DFT results

We ran PBEsol, with the gap widened to HSE06's on AlGeO3 [C2/m, monoclinic] (carriers: electrons) and found that its electronic part of the relative permittivity after widening the bandgap to that of HSE06 is 3.4 and its ε_static (Eg widened to the HSE06 value) is 12.1.

When Cd2SeS [P3m1] is calculated with PBEsol, with the gap widened to HSE06's, the electronic part of the relative permittivity after widening the bandgap to that of HSE06 is 5.9 and the ε_static (Eg widened to the HSE06 value) is 9.7.

When Al2TeS2 [I41md, tetragonal] is calculated with PBEsol, with the gap widened to HSE06's, the electronic part of the relative permittivity after widening the bandgap to that of HSE06 is 5.1 and the ε_static (Eg widened to the HSE06 value) is 7.5.

We ran PBEsol, with the gap widened to HSE06's on Ag2InGaO4 [P-3m1] (carriers: electrons) and found that its electronic part of the relative permittivity after widening the bandgap to that of HSE06 is 5.1 and its ε_static (Eg widened to the HSE06 value) is 9.9.

When BeTe [F-43m] (carriers: electrons) is calculated with PBEsol, with the gap widened to HSE06's, the electronic part of the relative permittivity after widening the bandgap to that of HSE06 is 6.7 and the ε_static (Eg widened to the HSE06 value) is 7.9.

When SrZnO2 [Pnma] is calculated with PBEsol, with the gap widened to HSE06's, the electronic part of the relative permittivity after widening the bandgap to that of HSE06 is 3.7 and the ε_static (Eg widened to the HSE06 value) is 14.0.

When NaNbS2 [P63/mmc, hexagonal] is calculated with PBEsol, with the gap widened to HSE06's, the electronic part of the relative permittivity after widening the bandgap to that of HSE06 is 9.7 and the ε_static (Eg widened to the HSE06 value) is 11.3.

We ran PBEsol, with the gap widened to HSE06's on orthorhombic praseodymium scandate (remark: 4f levels left out) and found that its electronic part of the relative permittivity after widening the bandgap to that of HSE06 is 4.3 and its ε_static (Eg widened to the HSE06 value) is 28.1.